With r2SCAN meta-GGA, we obtain for arsenic on the oxygen site (As_O) in monoclinic HfO₂ (at the O site with 4 Hf neighbors (average distance 2.20 Å), spin moment 1 μB in the +4 charge state and 0 μB in the +3 charge state) (remark: it has rearranged away from the named sites; one charge is never the lowest (negative U); the host also self-traps holes; such energies were too low in their lab check) a vertical optical transition energy for hole ionization at q = +4 of 1.68 eV.